GaB2N2P [P3m1] by PET-OMat-S (machine-learned potential) → volume 9.9 Å³/atom